With r2SCAN shifted to the HSE06 gap, we obtain for monoclinic AgAl(SeO4)2 [C2/m] a direct optical absorption onset E_onset at 1 μm⁻¹ of 4.69 eV, a calculated offset of the absorption onset above the band gap of 0.87 eV, a direct optical absorption onset E_onset at 10 μm⁻¹ of 5.59 eV, a 589 nm absorption coefficient due to k-conserving transitions of 0.00 per μm and an ideal PCE at 0.5 μm absorber thickness (direct transitions only) of 0.0 %. Calculations on orthorhombic RhPdZnIn [Pmmm] with DFT (r2SCAN) yield an average partial charge on rhodium by Bader partitioning of -0.59 e, an average partial charge on palladium by Bader partitioning of -0.55 e, an average partial charge on zinc by Bader partitioning of 0.44 e and an average partial charge on indium by Bader partitioning of 0.70 e. With DFT (r2SCAN), we obtain for K2Cu(SeO4)2 [P-1] a hole mass along the a-axis of 4.0 m_e. Calculations on tetragonal La2Co4GaGe3 [P-4m2] with DFT (r2SCAN) yield a La 5d orbital occupancy per atom of 2.3, a La 5d-band center vs. EF (occupied states) of -2.69 eV, a La 4f orbital occupancy per atom of 0.2, a La 4f-band center vs. EF (occupied states) of -1.61 eV, a Co 3d orbital occupancy per atom of 7.9 and a Co 3d-band center vs. EF (occupied states) of -1.87 eV. Calculations on ilmenite CdSnO3 [R-3] with DFT (r2SCAN) yield an average partial charge on cadmium by Bader partitioning of 1.34 e, an average partial charge on tin by Bader partitioning of 2.53 e and an average partial charge on oxygen by Bader partitioning of -1.29 e. Calculations on RbK2OBr [P4/mmm] with r2SCAN+rVV10 shifted to the HSE06 gap yield an index of refraction at 589 nm for light polarized perpendicular to the c-axis of 1.77 and a refractive index along the c axis at 589 nm of 1.74. Calculations on rhombohedral Ca3Rh2Zn [R-3c] with DFT (r2SCAN) yield an ε2 at 0.5 eV excluding the intraband (Drude) term of 18, an ε2 at 0.75 eV excluding the intraband (Drude) term of 10, an ε2 at 1 eV excluding the intraband (Drude) term of 13, an ε2 at 1.25 eV excluding the intraband (Drude) term of 11, an ε2 at 1.5 eV excluding the intraband (Drude) term of 14 and an ε2 at 2 eV excluding the intraband (Drude) term of 12. Calculations on trigonal Ti3VIr2 [P-3m1] with DFT (r2SCAN) yield a bulk modulus K of 206 GPa. With r2SCAN+U+rVV10, we obtain for triclinic V(C4O4)(OH)·3H2O [P-1] a mean V spin moment together with the spin it induces in its surroundings of 2 Bohr magnetons. With DFT (r2SCAN), we obtain for monoclinic Ag2F3 [C2/c] an electron band mass of 2.30 m_e. With r2SCAN+rVV10, we obtain for monoclinic Ta2VS6 [Cm] an average partial charge on tantalum by Bader partitioning of 1.95 e, an average partial charge on vanadium by Bader partitioning of 1.43 e and an average partial charge on sulfur by Bader partitioning of -0.89 e. Calculations on tetragonal CoRhAs [P4/nmm] with DFT (r2SCAN) (remark: metallic, and in good metals electrons carry most of the heat) yield a ratio of bulk modulus to shear modulus of 2.76, a longitudinal acoustic velocity of 5.45 km/s, a speed of sound (transverse waves) of 2.69 km/s, a mean sound speed of 3.02 km/s, a ΘD of 382 K and a lower limit of lattice thermal conductivity of 1.1 W/m-K.